DFT results

* orthorhombic GeSe: TASK calculated TASK band gap indirectness (E_dir − Eg) 0.00 eV
* Li₂SnO₃ in C2/m: r2SCAN+rVV10 calculated VBM–CBM gap 4.13 eV